Computed values

reaction MoOCl4(g) + 2 SiH(CH3)3(g) → Mo(s) + 2 SiCl2(g) + CO(g) + 5/2 H2(g) + 5 CH3(g) | CCSD(T) with measured sublimation enthalpies | reaction enthalpy at 298 K: 11.60 eV
reaction 1/2 [RhCl(PF3)2]2(g) + 1/2 H2O(g) → Rh(s) + 2 PF3(g) + 1/4 O2(g) + HCl(g) | CCSD(T) with measured sublimation enthalpies | reaction enthalpy at 298 K: 2.20 eV
the reaction 1/2 [RuF5]2(g) + 5/4 CH3OH(g) → Ru(s) + 5/4 CO(g) + 5 HF(g) | ωB97M(2) with measured sublimation enthalpies (remark: the same calculation in ωB97M-V missed its lab check) | reaction enthalpy at 298 K: -3.28 eV
reaction IrCp(CO)2(g) + 5/12 O2(g) → Ir(s) + 5/6 CpH(g) + 17/6 CO(g) | CCSD(T) with measured sublimation enthalpies | reaction enthalpy at 298 K: -0.27 eV